## selenium disulfide [C2]
PBE+D3(BJ) results
cell parameter a: 7.142 Å
b-axis length: 4.295 Å
unit cell dimension c: 9.291 Å
density ρ: 3.335 g/cm3
average nearest-neighbor distance ⟨d_NN⟩: 2.138 Å
conventional unit cell angle β: 90.78 °